Computed values

HSE06 predicts that potassium at the gallium position (KGa) in gallium nitride (net spin 1 μB at charge -1 and 0 μB at charge -2) (remark: such energies were too low in their lab check) has a vertical emission energy for radiative capture of an electron by the defect in charge state -1 of 0.93 eV, a vertical photoionization energy for electron emission from charge state -2 of 2.24 eV, a vertical emission energy for recombination of a valence band hole with the defect in charge state -2 of 0.97 eV and a vertical optical ionization energy, hole to the valence band, initial charge state -1 of 2.29 eV.
PBE0-D3(BJ)//ωB97X-D3(BJ) predicts that the gas-phase abstraction Ru(EtCp)(dmpd) + H → Ru(cyclo[C(CHCH3)CHCHCHCH])(dmpd) + H2 (dmpd: 2,4-dimethylpentadienyl) (remark: the same calculation in ωB97M-V missed its lab check on activation energies) has a doublet TS enthalpy relative to isolated reactants (T = 298 K) of 8.0 kJ/mol.
transition-state theory on HSE06-D3(BJ)//r²SCAN+rVV10 gives the reaction FC6H4NH2 → C6H5FN* + H* (by N-H scission) on amorphous Al2O3 with 7.2 OH/nm² (1.11 nm² cell, gas at 10 Pa) (remark: r2SCAN+rVV10 missed its lab check on sticking probabilities; one patch of a glass that a learned potential made; the slab has a lower form; with estimated vibrations) a log10 of the surface reaction rate constant relative to the adsorbed state, k in s⁻¹, T = 250 °C of 1.4.
r²SCAN predicts that the Al-Al pair (Al on Ru's site) in Ru in P63/mmc (96-site supercell, 4.36 Å apart, on lattice sites 4.27 Å apart, sharing 3 host neighbours) (remark: this method missed its lab check on indium's pairs in Cu and Ag; the interaction reaches far, so further shells and periodic images may matter) has an E_b (positive if bound) of -0.360 eV.
scalar-relativistic Hartree-Fock gives an isolated neutral F–Al atom pair (lowest electronic state found, relative to the separate atoms) (remark: not checked against measurements) an interaction energy at a separation of 0.1 Å of 8858.1 eV, an interaction energy at a separation of 0.125 Å of 6222.6 eV, an interaction energy at a separation of 0.15 Å of 4603.9 eV, an interaction energy at a separation of 0.2 Å of 2782.0 eV, an interaction energy at a separation of 0.25 Å of 1795.5 eV and an interaction energy at a separation of 0.3 Å of 1195.7 eV.
ωB97M-V//PBE0-D3(BJ) predicts that the gas-phase reaction SiHMe(OEt)2 + NH3 → SiHMe(NH2)(OEt) + EtOH (remark: not checked against measurements; the barrier from the reactants' complex may be much higher) has a one-step barrier height in enthalpy at 298 K with respect to the free reactants of 113.4 kJ/mol, a ΔG‡ (298 K, 1 bar), one step, relative to separated reactants of 162 kJ/mol, a ΔG‡ (500 K, 1 bar), one step, relative to separated reactants of 196 kJ/mol and a ΔG‡ (700 K, 1 bar), one step, relative to separated reactants of 229 kJ/mol.
r²SCAN with a full core hole gives an O atom (neighbours Ga at 1.82 Å (which has 4 O), Zn at 1.91 Å (4 O), In at 2.27 Å (6 O); 1.47 Å from the defect) at an O vacancy (charge +2; the missing O was bonded to 1 In and 2 Ga; nearest metals Ga at 1.9 Å, Ga at 2.2 Å, In at 2.3 Å, Zn at 2.8 Å and Zn at 2.9 Å) in amorphous InGaZnO4 (1 eV broadening, energy scale calibrated to ZnO's measured peak) (remark: not checked against measurements; a learned potential made the glass) an absolute height of the 1st of 3 peaks in the oxygen K-edge absorption spectrum of 0.99 Mb, a X-ray absorption cross-section σ at the 2nd of 3 O K-edge peaks of 0.82 Mb and an O K-edge XANES intensity at the top of peak 3 of 3 (as a cross section) of 0.50 Mb.
rev-vdW-DF2 predicts that the reaction CH3NCH* → CH2NCH* + H* on Ru/Si-terminated CsCl-type RuSi(110) has a TS C···H distance (bond cleavage) of 1.55 Å, an imaginary frequency of the transition state (magnitude, rigid slab) of 757 cm-1, a net Bader charge of the adsorbate at the transition state of -1.35 e and a ΔE_ZPE‡ for the forward reaction of -0.12 eV.
transition-state theory on r²SCAN+rVV10 predicts that the reaction O-H* + HfCp2Me2 → O-Hf(C5H5)Me2* + CpH (HfCp2Me2 = bis(cyclopentadienyl)dimethylhafnium) on amorphous SiO2 with 4.1 OH per nm² (1.45 nm² cell, gas at 10 Pa) (remark: this method missed its lab check on sticking probabilities; one patch of a glass that a learned potential made; the saddle may be that of another motion; the slab has a lower form; with estimated vibrations) has a log10 of the net turnover frequency in s⁻¹ at 150 °C, neglecting competing reactions of -7.0, a log10 of the net turnover frequency in s⁻¹ at 250 °C, neglecting competing reactions of -6.0, a log10 of the net turnover frequency in s⁻¹ at 350 °C, neglecting competing reactions of -5.3 and a log10 of the net turnover frequency in s⁻¹ at 450 °C, neglecting competing reactions of -4.8.
rev-vdW-DF2//r²SCAN+rVV10 predicts that the etch reaction Co(s) + Hacac(g) → Co(acac)(g) + 0.5 H2(g) of Co bulk crystal in P63/mmc (remark: only r2SCAN+rVV10 has a lab check's verdict; its electronic state is in doubt) has an energy of the overall reaction per atom removed of 3.15 eV.
ωB97M(2)//PBE0-D3(BJ) gives the gas-phase reaction [Cd(NEt2)2]2 → 2 Cd(NEt2)2 (remark: not checked against measurements) a dissociation enthalpy ΔH at 298 K of 142.9 kJ/mol.
HSE06 (relaxed in HSE06) gives interstitial H in amorphous In-Zn oxide (In:Zn = 1:5) (150-atom sample no. 3, Fermi level at the conduction band minimum, against ½H2) (remark: a learned potential made the glass; not checked against measurements) a minimum formation energy among the sites for charge +1 of -1.11 eV and a formation energy at the most stable site in charge state -1 (hydride only at charge -1) of 0.20 eV.